DFT results

formula & symmetry & functional & calculated E$_{g}$ [eV] \\
\hline
Sr$_{2}$Mn$_{2}$O$_{4}$Se & Pnma & HSE06 & 2.87 \\